Calculated properties

MACE-MPA-0 (machine-learned potential) gives ordered In0.6Al0.1Ga0.3P0.2As0.8 [C2] a volume of 26.6 Å3/atom.

r2SCAN gives chromium substituting for tantalum (6-fold site) in tantalum nitride (TaN) [P-62m] (doped with 16.7% chromium) (remark: doubtful: the cells may differ in a second way, such as a distortion that only some of them made, so their differences needn't come from the stated change) a doped-site bond distance d_avg, averaged over the 6 nearest neighbours of 2.130 Å.